Simulation summary

| compound | symmetry | functional | result |
|---|---|---|---|
| hexagonal RhCo6Pd | P-6m2, #187 | PET-OMat-S (machine-learned potential) | Voigt–Reuss–Hill shear modulus 79.33 GPa; VRH-averaged elastic modulus E 201.2 GPa; elastic stiffness c11 244.0 GPa; elastic stiffness c12 102.1 GPa; elastic stiffness c13 78.17 GPa; elastic stiffness c33 298.9 GPa |
| cubic SrMg2La | Fm-3m, #225 | WC | atomic volume 32.4 Å^3/atom |